NiRu (1 0 1) in No. 123, slab thickness = 17.0 Å by PBE => D(E) averaged from about 0.2 eV below to about 0.2 eV above EF 1.481 states/eV per atom
C40 tantalum disilicide (0001) in No. 181, slab thickness = 6.6 Å by PBEsol => D(E) averaged from about 0.2 eV below to about 0.2 eV above EF 0.825 states/eV per atom
PdTe2 in P-3m1 by revPBE => D(E) averaged from about 0.2 eV below to about 0.2 eV above EF 0.500 states/eV per atom
zirconium mononitride, (10-10)-oriented film, thickness ≈ 8 Å by r2SCAN => D(E) averaged from about 0.2 eV below to about 0.2 eV above EF 0.354 states/eV per atom
Ni2GaBi in No. 31 by LDA (remark: doubtful: the k-mesh, or the interpolation on it, may be too coarse) => D(E) averaged from about 0.2 eV below to about 0.2 eV above EF 0.600 states/eV per atom
Ti4C3N (11-20) in No. 166, slab thickness = 6.0 Å by PBE => D(E) averaged from about 0.2 eV below to about 0.2 eV above EF 0.460 states/eV per atom
Ta2WN3 (10-10) in No. 189, slab thickness = 13.4 Å by PBEsol => D(E) averaged from about 0.2 eV below to about 0.2 eV above EF 0.386 states/eV per atom
CoCu in No. 187 by r2SCAN => D(E) averaged from about 0.2 eV below to about 0.2 eV above EF 0.544 states/eV per atom, average Fermi velocity 5.190 10⁵ m/s, spin polarisation near the Fermi level -47.15 %, highest spin magnetic moment among all atomic sites 1.918 Bohr magnetons
HfZrNbN3 (0 1 0) in No. 44, slab thickness = 6.7 Å by PBEsol => D(E) averaged from about 0.2 eV below to about 0.2 eV above EF 0.359 states/eV per atom
VSnS3Se in No. 8 by PBE+D3(BJ) => D(E) averaged from about 0.2 eV below to about 0.2 eV above EF 0.489 states/eV per atom, spin polarisation near the Fermi level 51.94 %, highest spin magnetic moment among all atomic sites 0.828 Bohr magnetons
Ta2NbN3 in No. 38 by r2SCAN => D(E) averaged from about 0.2 eV below to about 0.2 eV above EF 0.035 states/eV per atom
TiW (0 1 0) in No. 65, slab thickness = 4.5 Å by r2SCAN+rVV10 => D(E) averaged from about 0.2 eV below to about 0.2 eV above EF 1.587 states/eV per atom
gamma-TiCu (1 0 1) in No. 129, slab thickness = 16.6 Å by PBEsol => D(E) averaged from about 0.2 eV below to about 0.2 eV above EF 0.817 states/eV per atom
W3Ag (1 1 1) in No. 221, slab thickness = 4.6 Å by BLYP => D(E) averaged from about 0.2 eV below to about 0.2 eV above EF 1.403 states/eV per atom
La2Al2I (11-20) in No. 194, slab thickness = 8.7 Å by revPBE => D(E) averaged from about 0.2 eV below to about 0.2 eV above EF 0.722 states/eV per atom
ε-tantalum mononitride (10-11) in No. 189, slab thickness = 7.3 Å by PBEsol => D(E) averaged from about 0.2 eV below to about 0.2 eV above EF 0.449 states/eV per atom
C16 Zr2Ni (1 0 1) in No. 140, slab thickness = 10.2 Å by PBE => D(E) averaged from about 0.2 eV below to about 0.2 eV above EF 1.207 states/eV per atom
PdTiMoS6 in Cm, sheet, 3 layers by r2SCAN+rVV10 => D(E) averaged from about 0.2 eV below to about 0.2 eV above EF 0.196 states/eV per atom
Si3C2Sn (11-20) in No. 156, slab thickness = 7.0 Å by rev-vdW-DF2 => D(E) averaged from about 0.2 eV below to about 0.2 eV above EF 0.177 states/eV per atom
WCoAl (0001) in No. 151, slab thickness = 6.4 Å by PBEsol => D(E) averaged from about 0.2 eV below to about 0.2 eV above EF 0.611 states/eV per atom
WMo2 (0 1 0) in No. 12, slab thickness = 6.6 Å by vdW-DF2 => D(E) averaged from about 0.2 eV below to about 0.2 eV above EF 0.991 states/eV per atom
1T-PtSSe, two-dimensional structure, 4 ML by PBE (remark: doubtful) => D(E) averaged from about 0.2 eV below to about 0.2 eV above EF 0.155 states/eV per atom
BaCoFeAs2 (1 0 0) in No. 119, slab thickness = 7.7 Å by PBEsol (remark: doubtful) => D(E) averaged from about 0.2 eV below to about 0.2 eV above EF 0.748 states/eV per atom
lanthanum tritelluride in No. 63 by PBE+D3(BJ) => D(E) averaged from about 0.2 eV below to about 0.2 eV above EF 0.247 states/eV per atom
HfZr2CN2 (0 1 0) in No. 44, slab thickness = 4.6 Å by PBE => D(E) averaged from about 0.2 eV below to about 0.2 eV above EF 0.461 states/eV per atom
Ta2NbGe6 in C222 by vdW-DF-cx => D(E) averaged from about 0.2 eV below to about 0.2 eV above EF 0.380 states/eV per atom
CoAg (11-20) in No. 187, slab thickness = 9.3 Å by PBEsol => D(E) averaged from about 0.2 eV below to about 0.2 eV above EF 1.158 states/eV per atom, spin polarisation near the Fermi level -75.74 %, highest spin magnetic moment among all atomic sites 1.814 Bohr magnetons
W3Ge2Si4 in No. 12 by PBEsol (remark: doubtful) => D(E) averaged from about 0.2 eV below to about 0.2 eV above EF 0.124 states/eV per atom
Ag2Cu, (0001) film, about 13 Å thick ({111} on the underlying cubic axes), with Mg for the outermost Ag by PBEsol => D(E) averaged from about 0.2 eV below to about 0.2 eV above EF 0.372 states/eV per atom
YAuPb in F-43m, (110) surface, 9.5 Å film by r2SCAN => D(E) averaged from about 0.2 eV below to about 0.2 eV above EF 0.388 states/eV per atom
eta-Hf3N2 in R-3m, (11-20) surface, 11.2 Å film by r2SCAN => D(E) averaged from about 0.2 eV below to about 0.2 eV above EF 0.412 states/eV per atom
TiMnSi2 in No. 31 by PBEsol => D(E) averaged from about 0.2 eV below to about 0.2 eV above EF 0.549 states/eV per atom, spin polarisation near the Fermi level 46.22 %, highest spin magnetic moment among all atomic sites 0.975 Bohr magnetons